First-principles data

Crystal, Symmetry, System, Theory, Remark, Result
NiSi2, Fm-3m, "Be migration by the vacancy mechanism, on Si's site, paired with a vacancy of Si, rich limits set by the pure elements or spontaneous vacancies, ignoring other compounds", optB86b-vdW on r2SCAN geometries, the same calculation in r2SCAN missed its lab check; an upper bound; diffusion in real samples may be far faster, activation energy of diffusion with equilibrium vacancies (Ni-rich) 1.57 eV; activation energy of diffusion with equilibrium vacancies (Si-rich) 2.06 eV
Ta substituted for one N atom in the top plane of the N-terminated ε-TaN(101̄1) surface, -, Ta displaced from the lattice site after relaxation, RPBE on rescaled rev-vdW-DF2 geometries, the same calculation in rev-vdW-DF2 missed its lab check on pure metals, "substitution energy (Ta taken from solid Ta, N returned to gaseous NH3 minus 3/2 H2) 3.53 eV"
Sc in place of one Si atom 3.8 Å below the Co/Si-terminated CoSi2(110) surface, -, -, r2SCAN+rVV10 on rescaled rev-vdW-DF2 geometries, the same calculation in rev-vdW-DF2 missed its lab check on pure metals, "substitution energy (Sc taken from solid Sc, Si returned to solid Si) 0.52 eV"
gaseous V(O)Et3, -, name: triethyloxovanadium, binary-encounter-Bethe (BEB) theory on G0W0 levels//ωB97X-D3(BJ), not checked against measurements, total electron-impact ionization cross section at 10 eV 0.117 Å²; total electron-impact ionization cross section at 12 eV 0.819 Å²; total electron-impact ionization cross section at 15 eV 3.19 Å²; total electron-impact ionization cross section at 20 eV 8.55 Å²; total electron-impact ionization cross section at 30 eV 16.3 Å²; total electron-impact ionization cross section at 50 eV 22.6 Å²
"germanium (100)-(2×1) surface passivated with one OH and one H per dimer, OH groups in a line on one side of the dimer row", -, "reaction O-H* + AlMe3 → O-AlMe2* + CH4 (first ligand exchange), 1.28 nm² surface cell", transition-state theory on RPBE//r2SCAN+rVV10, r2SCAN+rVV10 missed its lab check on barriers, "log10 of the rate of crossing the barrier in s⁻¹ (from the gas at 1 Torr, per free site, 300 °C) -2.4; log10 of the rate of crossing the barrier in s⁻¹ (from the gas at 1 Torr, per free site, 400 °C) -2.0; log10 of the rate constant of crossing the barrier in s⁻¹ (from the adsorbed state, 100 °C) 7.0; log10 of the rate constant of crossing the barrier in s⁻¹ (from the adsorbed state, 200 °C) 8.3; log10 of the rate constant of crossing the barrier in s⁻¹ (from the adsorbed state, 300 °C) 9.1; log10 of the rate constant of crossing the barrier in s⁻¹ (from the adsorbed state, 400 °C) 9.7"
oxidative addition IrH(PF₃)₃(g) + CH₃CH₂I(g) → IrH(C₂H₅)I(PF₃)₃(g), -, -, ωB97M-V//ωB97X-D3(BJ), this method missed its lab check on transition metals' reaction enthalpies, reaction enthalpy at 298 K -139.7 kJ/mol; Gibbs energy of reaction at 100 °C and 1 bar -61.7 kJ/mol; Gibbs energy of reaction at 200 °C and 1 bar -40.3 kJ/mol; Gibbs energy of reaction at 300 °C and 1 bar -18.8 kJ/mol; Gibbs energy of reaction at 400 °C and 1 bar 2.5 kJ/mol
sublimation 1/2 Co2(C8H17N2)4(s) → CoC16H34N4(g) (C8H17N2 has SMILES CC[N-]C(C)=NC(C)(C)C), -, "molecular solid, space group: P21/c, formula units per primitive cell: 4", r2SCAN+rVV10//rev-vdW-DF2, the same calculation in rev-vdW-DF2 missed its lab check on differences between like compounds, static sublimation energy (no vibrations) 141.2 kJ/mol; sublimation enthalpy at 298 K (estimated as the static energy minus 2RT) 136.2 kJ/mol
"a-HfO₂ dosed with 5.0 HCl per nm², starting from the bare surface", -, "recoil ejection of HfCl3 from the surface, HfCl₃ kicked as a unit along the outward surface normal, shared ligands included, bound by 3 Hf-O and 2 Cl-Hf bonds, Hf 2.27 Å below the topmost atom, 1.19 nm² supercell, T = 0 K", DFT (r2SCAN), a learned potential made the glass, mean Bader charge of the O bonded to it (before the kick) -1.31 e
"polar orthorhombic Hf₀.₅Zr₀.₅O₂ (Pca2₁) with C on 1.56% of anion sites, charge-compensated by vacancies on 1.56% of O sites", -, "mechanically free, single Hf₁₆Zr₁₆CO₆₂ SQS, monodomain, long axis as 1, polarization as 3, sign of P taken from the fluorite reference", DFT (PBEsol), not checked against measurements, elastic constant C11 362 GPa; elastic constant C22 397 GPa; elastic constant C33 395 GPa; elastic constant C23 136 GPa; elastic constant C13 118 GPa; elastic constant C12 146 GPa
WF6 adsorbed on bare TaC(100), -, "coverage 0.78 per nm², intact", r2SCAN+rVV10, -, shortest bond from adsorbate F to surface Ta 2.11 Å; shortest bond from adsorbate W to surface C 2.06 Å; largest change in W-F bond length on adsorption 0.267 Å
"HfO₂ (polar orthorhombic, No. 29) doped with Sr and W on 3.12% and 3.12% of the cation sites respectively", -, "mechanically free, single Hf₃₀SrWO₆₄ SQS, monodomain, long axis as 1, polarization as 3, sign of P taken from the fluorite reference", DFT (r2SCAN), not checked against measurements, piezoelectric constant e33 -1.46 C/m²; piezoelectric constant e31 -2.50 C/m²; piezoelectric constant e32 -1.60 C/m²; piezoelectric constant e15 -0.37 C/m²; piezoelectric constant e24 0.64 C/m²
aqueous cleavage of the Si-O bond of SiF3-OAl(OH)3⁻ (a cluster model of a silicate of Al) by water, -, "+3 explicit H2O, pure H2O, associative", ωB97M-V/C-PCM//B3LYP-D4, "this method missed its lab check; the metal has fewer neighbors than in many solids, so may react far more easily than its film; the metal may hold too few waters; forms with a further bridge, which can be much lower, were left out", "Gibbs energy barrier at 25 °C (largest rise from the reactants or any minimum reached first) 48.2 kJ/mol; log10 of the Eyring rate per bond in s⁻¹ (25 °C, in pure water) 4.3"
GaP, -, "Ru_Ga center, charge -1, spin 1, about C3v symmetry, nucleus: P with 4 Ga at 2.35 to 2.37 Å, 5.95 Å from the atom with the most spin, mean of 6 alike", DD-PBE0 on HSE06 geometries, the ground state is unsure, net spin on the atom (in its Voronoi cell) 0.024 electrons
GaAs, -, "Ga_As-Ga_As, charge +1, spin 1/2, about Cs symmetry, nucleus: Ga with 2 As at 2.42 Å and 2 Ga at 2.43 to 2.63 Å, 2.63 Å from the atom with the most spin", r2SCAN on HSE06 geometries, the ground state is unsure; the isotropic part lacks core polarization; in a test radical the isotropic part was over 25% off the all-electron value, isotropic ⁶⁹Ga hyperfine coupling a -31.4 MHz; axial ⁶⁹Ga hyperfine coupling b (A∥ = a + 2b) -1.85 MHz
tetragonal SiO₂, "P4₁2₁2, tetragonal", "low cristobalite, [100] uniaxial tensile loading, transverse and shear stresses relaxed", DFT (r2SCAN), -, "transverse strain (perpendicular to the load and to [010], at 17.5% tensile strain) -5.9 %; transverse strain (perpendicular to the load and to [010], at 20% tensile strain) -7.9 %; transverse strain (perpendicular to the load and to [010], at 22.5% tensile strain) -9.9 %; transverse strain (perpendicular to the load and to [010], at 25% tensile strain) -11.9 %; transverse strain (perpendicular to the load and to [010], at 27.5% tensile strain) -13.8 %; transverse strain (perpendicular to the load and to [010], at 30% tensile strain) -15.7 %"
3C-SiC, "F4̄3m, cubic", "B_C-B_Si, 3C polytype, charge -1, spin 1/2, about C3v symmetry, nucleus: Si with 4 C at 1.89 to 1.90 Å, 4.66 Å from the atom with the most spin, mean of 3 alike", DD-PBE0 on HSE06 geometries, the isotropic part lacks core polarization, isotropic ²⁹Si hyperfine coupling a -26.1 MHz; axial ²⁹Si hyperfine coupling b (A∥ = a + 2b) -3.75 MHz